Calculated properties

r2SCAN+rVV10 predicts that the etch step Br2(g) → Br (on 1 Hf and 1 O) + Br (on 2 Hf) (Br2 breaking its Br-Br bond) on HfO₂(001) (monoclinic phase, bare surface) (1.06 nm² slab cell) (remark: the saddle covers only a later part of the step; the surface is metastable, as it has a lower form) has a zero-point correction to the activation barrier (from the adsorbed state) of -0.02 eV and a zero-point correction to the transition-state energy (relative to the separated reactants) of 0.01 eV.